Calculated properties

compound	space group	system	method	remark	result
ThRh<sub>2</sub>	P6<sub>3</sub>/mmc	external pressure of 3 GPa	PET-OMat-S (machine-learned potential)	without LO-TO splitting	top zone-centre optical mode 154 cm⁻¹
CrFeNi<sub>2</sub>	Pmmm	-	AM05	doubtful: it includes the strain energy of another functional's geometry	E<sub>f</sub> 0.0 eV per atom